Relaxed structures from a DFT study of these cases:
- bulk wurtzite Al0.67Sc0.33N; ordered alloy with zigzag chains of the rarer cation, stress-free
- bulk rock-salt TiN; stress-free
- a shorted capacitor of wurtzite Al0.67Sc0.33N (0001) between Ti-ended TiN(111) electrodes; 8 cation planes thick, ordered alloy with zigzag chains of the rarer cation, rock-salt TiN strained to fit the film, abrupt single-domain model

They can include metastable forms, forms that only their symmetry keeps from distorting, and reference structures, such as a clean host or a free molecule. Many lattices were held, and may come from another functional. Learned potentials proposed many of the starting structures, and made any amorphous part.

A periodic stack of film and electrode (16 Al, 36 N, 8 Sc, 4 Ta and 12 Ti atoms), relaxed in r2SCAN+rVV10 with its third lattice vector free:
76
Lattice="5.6364 0 0 -2.8182 4.9051 0 -1.2348 -2.451 30.2925" pbc="T T T"
N 2.941 1.831 1.776
N 0.124 3.054 1.78
N -0.162 -0.012 2.113
Sc 1.962 -0.01 2.279
Al -0.95 1.682 2.474
Al 1.869 3.201 2.476
N -1.036 1.791 4.328
N 1.783 3.091 4.329
N 2.048 -0.011 4.447
Sc -0.047 -0.011 4.799
Al 2.828 1.657 4.942
Al 0.01 3.225 4.94
N 2.897 1.763 6.812
N 0.079 3.121 6.811
N -0.145 -0.011 6.957
Sc 1.93 -0.011 7.356
Al -0.953 1.663 7.412
Al 1.864 3.221 7.412
N -1.028 1.764 9.29
N 1.79 3.119 9.289
N 2.013 -0.011 9.491
Sc -0.074 -0.011 9.856
Al 2.827 1.673 9.905
Al 0.01 3.21 9.906
N 2.905 1.775 11.777
N 0.087 3.112 11.778
N -0.149 -0.009 11.999
Sc 1.953 -0.009 12.326
Al -0.96 1.682 12.407
Al 1.859 3.205 12.408
N -1.043 1.79 14.277
N 1.775 3.099 14.278
N 2.034 -0.008 14.467
Sc -0.074 -0.008 14.771
Al 2.825 1.673 14.91
Al 0.006 3.215 14.911
N 2.891 1.793 16.796
N 0.074 3.097 16.798
N -0.212 -0.008 16.864
Sc 1.883 -0.007 17.374
Al -0.963 1.643 17.401
Al 1.858 3.248 17.383
Ta -0.882 0 19.994
Ta -2.312 2.433 20.034
Ta 0.494 2.461 20.029
Ta 1.918 -0.007 20.22
N -0.908 -1.637 21.446
N 1.904 -1.666 21.492
N -2.284 0.822 21.482
N 0.48 0.829 21.487
Ti 0.487 -0.829 22.775
Ti 3.325 -0.822 22.775
Ti -0.915 1.636 22.776
Ti 1.911 1.643 22.778
N -0.913 -0.005 24.028
N 1.904 -0.003 24.022
N 0.501 2.45 24.034
N -2.322 2.453 24.022
Ti -0.904 -1.642 25.302
Ti 1.9 -1.644 25.297
Ti -2.321 0.823 25.297
Ti 0.494 0.808 25.296
N 3.303 -0.818 26.535
N 1.901 1.659 26.548
N 0.515 -0.826 26.578
N -0.921 1.622 26.565
Ti -0.927 -0.031 27.766
Ti 1.922 0.064 27.773
Ti -2.314 2.439 27.825
Ti 0.481 2.458 27.755
N 3.296 -0.689 29.404
N 0.465 0.647 29.367
N -2.101 2.44 30.038
Al 1.542 -0.807 30.224
Al -1.289 0.772 30.229
Sc 1.472 2.435 30.253

A periodic stack of film and electrode (16 Al, 36 N, 8 Sc, 4 Ta and 12 Ti atoms), relaxed in r2SCAN+rVV10 with its third lattice vector free:
76
Lattice="5.6364 0 0 -2.8182 4.9051 0 1.6034 0.8205 30.3749" pbc="T T T"
N 2.953 1.837 1.743
N 0.144 3.052 1.757
N 2.668 4.892 2.111
Sc -0.84 4.895 2.263
Al 4.699 1.684 2.455
Al 1.882 3.196 2.466
N 4.609 1.796 4.308
N 1.794 3.089 4.316
N -0.755 4.896 4.424
Sc 2.783 4.896 4.779
Al 2.84 1.657 4.932
Al 0.02 3.227 4.93
N 2.907 1.761 6.799
N 0.087 3.122 6.798
N 2.683 4.895 6.934
Al 4.693 1.661 7.401
Al 1.875 3.223 7.4
Sc -0.881 4.894 7.351
N 4.619 1.761 9.279
N 1.801 3.119 9.278
N -0.796 4.893 9.481
Al 2.838 1.671 9.901
Al 0.02 3.209 9.9
Sc 2.756 4.893 9.857
N 2.916 1.771 11.775
N 0.099 3.111 11.773
N 2.684 4.893 11.995
Sc -0.853 4.893 12.336
Al 4.69 1.679 12.408
Al 1.871 3.202 12.409
N 4.61 1.785 14.276
N 1.791 3.097 14.277
N -0.77 4.893 14.48
Sc 2.756 4.894 14.787
Al 2.843 1.673 14.915
Al 0.024 3.207 14.918
N 2.916 1.794 16.794
N 0.096 3.089 16.8
N 2.623 4.897 16.88
Al 4.693 1.643 17.399
Al 1.879 3.241 17.4
Sc -0.905 4.898 17.357
Ti 3.315 2.418 19.936
Ti 0.533 2.475 19.928
Ti 1.984 4.886 19.863
Ti -0.869 4.9 20.141
N 3.376 0.809 21.197
N 6.155 0.82 21.194
N 4.749 3.243 21.199
N 1.939 3.266 21.185
Ti 4.758 1.623 22.431
Ti 1.94 1.633 22.468
Ti 0.538 4.075 22.457
Ti 3.339 4.075 22.454
N 0.529 2.445 23.723
N 3.352 2.444 23.716
N -0.879 4.901 23.707
N 1.939 4.899 23.719
Ti 3.345 0.809 24.998
Ti 6.169 0.807 24.972
Ti 1.942 3.268 24.97
Ti 4.756 3.269 24.966
N 1.938 1.608 26.35
N 4.747 1.651 26.346
N 3.342 4.086 26.343
N 0.547 4.087 26.352
Ta 6.154 0.821 27.751
Ta 1.931 3.224 27.761
Ta 4.763 3.277 27.751
Ta 3.369 0.807 27.879
N 3.306 3.949 29.419
N 6.157 2.537 29.512
N 0.729 5.695 30.144
Al 4.388 2.436 30.274
Al 1.549 4.036 30.291
Sc 4.318 5.681 30.34
